Hf2MoRu (space group P4/mmm), Ni substituting for Ru, 1 in 8 by DFT-PBEsol => density of states within about 0.4 eV of the Fermi energy 0.853 states/eV per atom
FI2KSn (space group P2_1/m) by ωB97X => theoretical largest energy gap near the Fermi level 7.809 eV, theoretical energy of the lowest unoccupied state relative to the highest occupied state 7.809 eV
chalcopyrite cadmium silicon arsenide (space group I-42d), Y dopant on a Cd site, 1 in 8 by DFT-HSE06 => theoretical largest energy gap near the Fermi level 1.411 eV, theoretical energy of the lowest unoccupied state relative to the highest occupied state 0.000 eV; vs experiment: undoped CdSiAs2 (chalcopyrite, I-42d): band gap 1.55 eV (at Γ)
BeMgP4Si2 (space group I-4), Sb dopant on a Si site (site 2 of 2), 1 in 10 by DFT-HSE06 (remark: doubtful: it includes the strain energy of another functional's geometry) => energy of substitution 2.08 eV